Computed values

Within GGA-PBEsol, Mg3MoN4 (Pmn21) (-0.75% biaxial strain in the (010) plane) is found to have a calculated Eg of 3.07 eV.

Within rev-vdW-DF2, Ti3Nb2S2Se8 (P3m1) is found to have a calculated Eg of 0.00 eV.

orthorhombic silicon disulfide was studied in TASK, where its calculated Eg equals 4.25 eV.

Within HSE06, ordered Cd0.25Hg0.75S (P-43m) (-1.5% isotropic strain within the (110) plane) is found to have a calculated Eg of 0.79 eV.

Within HSE06, FePd3 (P4/mmm) is found to have a calculated Eg of 0.00 eV. As measured, FePd3 (Pm-3m) has a band gap of 0 eV (a metal, no gap).

Within r²SCAN, Ti2In2O7 (C2/m) (-2% isotropic strain within the (001) plane) is found to have a calculated Eg of 3.70 eV.

Within LDA, PaRbF6 (Cmme) (under 2.5 GPa) is found to have a calculated Eg of 4.19 eV.

BiSnCsBr6 (P312) was studied in HSE06, where its calculated Eg equals 3.30 eV.